DFT results

One impact of a neutral 25 eV Ar atom on Si(111)-H (one H per top Si atom) with Br substituted for H at 5.2 nm⁻² (perpendicular incidence, target point 0.1 Å from the highest Si, line 0.11 Å from H lying 1.5 Å above the top and 0.10 Å from Si lying at the top, substrate at 0 K, depth zero at the host's highest atom and negative above it) was studied in r2SCAN molecular dynamics (remark: one trajectory, not a mean), where its depth of the impinging particle after 35.3 fs of simulation time equals -1.27 Å, its depth of the impinging particle after 47.2 fs of simulation time equals -0.67 Å, its depth of the impinging particle after 154.3 fs of simulation time equals 0.02 Å, its depth of the impinging particle after 260.7 fs of simulation time equals -1.44 Å, its depth of the impinging particle after 300.9 fs of simulation time equals -2.64 Å and its depth of the impinging particle after 357 fs of simulation time equals -4.39 Å.
One impact of a neutral 35 eV Ar atom on bare TiN(100) (incident along the normal, aimed at a point 0.1 Å from the middle of the widest gap between the top atoms, on a line that passes 1.40 Å from N at the top and 1.58 Å from N at the top, slab at 0 K, depths below the host's highest atom, negative above it) was studied in r2SCAN molecular dynamics (remark: one trajectory, not a mean), where its depth of the impinging particle after 29.8 fs of simulation time equals -0.48 Å, its depth of the impinging particle after 52.6 fs of simulation time equals 0.16 Å, its depth of the impinging particle after 117.1 fs of simulation time equals -0.69 Å, its depth of the impinging particle after 147.1 fs of simulation time equals -2.01 Å, its depth of the impinging particle after 170.1 fs of simulation time equals -3.29 Å and its depth of the impinging particle after 192.6 fs of simulation time equals -4.58 Å.
One impact of a neutral 25 eV F atom on clean monoclinic HfO2(-111) surface (perpendicular incidence, aimed 0.1 Å off the highest Hf atom, path 1.69 Å from O (at the top) and 0.10 Å from Hf (0.9 Å below the top), substrate at 0 K, depths from the host's highest atom, positive downward, negative above) was studied in r2SCAN molecular dynamics (remark: the pseudopotentials make the closest collision's repulsion too high; one trajectory, not a mean), where its depth of the impinging particle after 0.6 fs of simulation time equals -3.06 Å, its depth of the impinging particle after 4.5 fs of simulation time equals -2.43 Å, its depth of the impinging particle after 8.4 fs of simulation time equals -1.80 Å, its depth of the impinging particle after 12.3 fs of simulation time equals -1.17 Å, its depth of the impinging particle after 16.2 fs of simulation time equals -0.55 Å and its depth of the impinging particle after 19.2 fs of simulation time equals -0.31 Å.